Formula & Symmetry & Method & Remark & Mixing energy relative to Ca$_{2}$SeF$_{2}$ and Ca$_{2}$SF$_{2}$ in the I4/mmm structure [meV per atom] \\
\hline
Ca$_{4}$SeSF$_{4}$ & Cmmm & LDA & doubtful: it includes the strain energy of another functional's geometry & 3.343 \\